gas-phase fragmentation of the RuF(OH)⁻ anion to RuF⁻ and neutral OH by ωB97M-V//ωB97X-D3(BJ) (remark: not checked against measurements) => reaction energy for dissociation at 0 K 4.58 eV
Ruddlesden-Popper Ba2ZrO4, stress-free by DFT-LDA (remark: not checked against measurements) => energy relative to 1 perovskite BaZrO3 + 1 rock-salt BaO -160.7 meV per formula unit
gas-phase abstraction Ru(EtCp)2 + H → Ru(cyclo[C(CH2CH2)CHCHCHCH])(EtCp) + H2 by transition-state theory with Eckart tunneling on PW6B95-D3(BJ)//ωB97X-D3(BJ) (remark: not checked against measurements) => log10 k at 100 °C (high-pressure limit, k in cm³ molecule⁻¹ s⁻¹) -14.4, log10 k at 200 °C (high-pressure limit, k in cm³ molecule⁻¹ s⁻¹) -13.7, log10 k at 300 °C (high-pressure limit, k in cm³ molecule⁻¹ s⁻¹) -13.1, log10 k at 400 °C (high-pressure limit, k in cm³ molecule⁻¹ s⁻¹) -12.7
reaction Ti(N(CH3)2)2(NH2)Cl2* → Ti(N(CH3)2)2(HCl)(NH)Cl* on N/Ti-terminated TiN(100) by rev-vdW-DF2 (remark: this method puts whole depositions too far uphill) => surface reaction energy ΔE, each adsorbate in its own cell 1.40 eV
cation-deficient wurtzite Al0.83Sc0.17N with 2.08% of cation sites vacant to compensate O on 6.25% of anion sites, no applied stress, one SQS realization with cell contents Al39Sc8N45O3, uniformly poled (one domain) by r²SCAN (remark: not checked against measurements) => stiffness matrix element C11 338 GPa, stiffness matrix element C12 139 GPa, stiffness matrix element C13 119 GPa, stiffness matrix element C33 265 GPa, stiffness matrix element C44 107 GPa
interstitial Mo in amorphous Zn2SiO4, averaged over the lowest-energy site in each cell by r²SCAN (remark: not checked against measurements; a learned potential made the glass) => E(4+/3+) - E_VBM 0.68 eV
the gas-phase dissociative ionization e⁻ + FeOBr2 → FeBr2 + O⁺ + 2 e⁻ by CCSD(T)//ωB97X-D3(BJ) (remark: not checked against measurements; a large triples correction) => 0 K thermochemical limit for the reaction 16.01 eV
amorphous 1:3:2 indium-gallium-zinc oxide, H atom (of a hydroxyl; nearest O at 0.969 and 2.81 Å; its O has Ga at 1.94 Å (which has 5 O), Zn at 2.00 Å (4 O)) at interstitial H (charge -1; as a hydroxyl; nearest metals Ga at 2.4 Å, Zn at 2.5 Å, In at 3.1 Å, Ga at 3.4 Å and Zn at 3.7 Å) by LAK on r2SCAN geometries (remark: such values missed their lab check, which had only other elements; a learned potential made the glass; it may ionize in a larger cell; metals trap two of the electrons, and in HSE06 such forms are almost never as stable as charge +1) => nuclear quadrupole coupling constant C_Q of ²H 0.295 MHz, quadrupolar asymmetry 0.09